Computed values

1. KTe(11-20) slab (No. 194), 11.1 Å thick film: HSE06 electron affinity 2.50 eV
2. tetragonal Na3SbS4(001) slab (No. 114), 10.8 Å thick film: HSE06 electron affinity 3.66 eV
3. Cd2Zn2S3Te (R3m), (11-20) surface, 8.1 Å film: N12-SX electron affinity 3.35 eV
4. HgHI (No. 1), ultrathin sheet, 1-layer: rMGGAC electron affinity 3.84 eV